{"formula": "Li3NaCl4", "sg": "Imm2, #44", "xc": "HSE06", "formation energy [eV atom⁻¹]": -1.9}
{"formula": "Cu3PTe4", "sg": "P-43m", "xc": "optB86b-vdW", "remark": "doubtful: it includes the strain energy of another functional's geometry", "formation energy [eV atom⁻¹]": 0.1}
{"formula": "CaBaF4", "sg": "Cmc21, #36", "xc": "GGA-PBEsol", "formation energy [eV atom⁻¹]": -3.9}
{"formula": "Ga2PSb", "sg": "Pmn21", "xc": "PET-OMAD-S (machine-learned potential)", "formation energy [eV atom⁻¹]": -0.2}
{"formula": "BaSr2Mg", "sg": "Fm-3m", "xc": "r²SCAN", "formation energy [eV atom⁻¹]": 0.0}
{"formula": "AlW3Nb4", "sg": "Pmmm, #47", "xc": "MACE-MPA-0 (machine-learned potential)", "formation energy [eV atom⁻¹]": -0.1}
{"formula": "Al3Ta4", "sg": "P6/mmm, #191", "xc": "PET-MAD-S 1.6 (machine-learned potential)", "formation energy [eV atom⁻¹]": -0.3}
{"formula": "Ga2Sc6O", "sg": "Fm-3m, #225", "xc": "rSCAN", "formation energy [eV atom⁻¹]": -1.1}
{"formula": "NiCo3ScMg", "sg": "R3m, #160", "xc": "r²SCAN+rVV10", "formation energy [eV atom⁻¹]": -0.2}
{"formula": "Hf4S3Se2Te3", "sg": "P3m1", "xc": "rVV10", "formation energy [eV atom⁻¹]": -1.0}
{"formula": "Bi4In4HgSe", "sg": "R3m, #160", "xc": "HSE06", "formation energy [eV atom⁻¹]": -0.1}
{"formula": "LuP2O4Cl", "sg": "P4/mmm", "xc": "MACE-MPA-0 (machine-learned potential)", "formation energy [eV atom⁻¹]": -1.7}
{"formula": "TlNaS", "sg": "P3m1, #156", "xc": "PBEsol+D3", "formation energy [eV atom⁻¹]": -0.8}
{"formula": "Sn3RuSr", "sg": "I4mm, #107", "xc": "OFR2", "formation energy [eV atom⁻¹]": -0.4}
{"formula": "HfCu2As2", "sg": "P-3m1, #164", "xc": "HSE06", "remark": "doubtful: it includes the strain energy of another functional's geometry", "formation energy [eV atom⁻¹]": -0.6}
{"formula": "Th4N4ClF3", "sg": "Cm, #8", "xc": "r²SCAN+SOC", "remark": "doubtful: it includes the strain energy of another functional's geometry", "formation energy [eV atom⁻¹]": -2.9}